{"compound": "Mg15Te4Se11", "space_group": "P21", "system": "(102) surface", "method": "DFT (r2SCAN)", "remark": "perhaps lowered by a distortion", "E_surf [J m-2]": 0.5}
{"compound": "LiPdAl2 (110) surface", "space_group": "Fm-3m", "method": "DFT (r2SCAN)", "E_surf [J m-2]": 1.2}
{"compound": "MgHg2Cd2Se5 (001) surface", "space_group": "I-4m2", "method": "r2SCAN+rVV10", "E_surf [J m-2]": 0.2}
{"compound": "CoMnSnF6", "space_group": "R3", "system": "(01-15) surface", "method": "DFT (r2SCAN)", "remark": "perhaps lowered by a distortion", "E_surf [J m-2]": 0.3}
{"compound": "BaAl2Te4 (100) surface", "space_group": "P4/nbm", "method": "r2SCAN+rVV10", "E_surf [J m-2]": 0.3}
{"compound": "chalcopyrite BeCN2 (110) surface", "method": "DFT (r2SCAN)", "E_surf [J m-2]": 1.8}
{"compound": "Ba2Mg2Pd3Ag12", "space_group": "R-3m", "system": "(01-11) surface", "method": "DFT (r2SCAN)", "E_surf [J m-2]": 0.9}
{"compound": "Ag3Cd2ScSn12Te18", "space_group": "P2/m", "system": "(001) surface", "method": "DFT (r2SCAN)", "E_surf [J m-2]": 0.3}
{"compound": "ZrV17B36 (10-13) surface", "space_group": "P6/mmm", "method": "DFT (r2SCAN)", "E_surf [J m-2]": 2.7}
{"compound": "rhombohedral GeSe (02-21) surface", "method": "r2SCAN+rVV10", "E_surf [J m-2]": 0.5}
{"compound": "LiCuGaAlS4 (101) surface", "space_group": "I-4", "method": "r2SCAN+rVV10", "E_surf [J m-2]": 0.7}
{"compound": "Nb2B (103) surface", "space_group": "I4/mcm", "method": "DFT (r2SCAN)", "E_surf [J m-2]": 2.9}
{"compound": "Rb4Sc3Sb3Se8 (01-16) surface", "space_group": "P-3m1", "method": "r2SCAN+rVV10", "E_surf [J m-2]": 0.4}
{"compound": "Al2O3", "space_group": "Pna21", "system": "(120) surface", "method": "DFT (r2SCAN)", "E_surf [J m-2]": 1.9, "experiment": "Al2O3 (phase not stated): mean surface energy = 0.905 J/m² (polycrystal)"}
{"compound": "chalcopyrite AgGaSe2 (211) surface", "space_group": "I-42d", "method": "DFT (r2SCAN)", "E_surf [J m-2]": 0.5}
{"compound": "CoTe3", "space_group": "P21/c", "system": "(102) surface, no spin", "method": "r2SCAN+rVV10", "E_surf [J m-2]": 0.5}